Calculated properties

Crystal; Symmetry; System; Theory; Remark; Formation enthalpy [eV]
ScZr9Al2; P4/mmm, no. 123; point defect Al(i)⁰, 24-atom cell, from the pure elements; PBEsol; -; 2.2
FeSeS; P2_13, no. 198; point defect V(Se)⁰, 24-atom cell, from the pure elements; HSE06; doubtful: it includes the strain energy of another functional's geometry; 2.1
Ti3In; Fm-3m, no. 225; point defect V(In)⁰, 32-atom cell, Ti-rich; PET-OMat-S (machine-learned potential); -; 2.1
MgCu2SiS2Se2; C2, no. 5; point defect Mg(i)⁰, 32-atom cell, from the pure elements; TPSS; doubtful: it includes the strain energy of another functional's geometry; 0.8
CsScHgF6; P312, no. 149; point defect F(i)⁰, 27-atom cell, from the pure elements; LDA; doubtful: it includes the strain energy of another functional's geometry; 0.1
W3MoC2; P2/m, no. 10; point defect V(C)⁰ (site 3 of 4), 36-atom cell, from the pure elements; r2SCAN; -; 0.7
La5Si2Te; Fmmm, no. 69; point defect Te(Si)⁰ (site 1 of 2), 32-atom cell, from the pure elements; SCAN+rVV10; doubtful: it includes the strain energy of another functional's geometry; -1.3
Sc4GeSe3; I4/mmm; neutral Ge vacancy, 32-atom cell, from the pure elements; N12; doubtful: it includes the strain energy of another functional's geometry; 2.5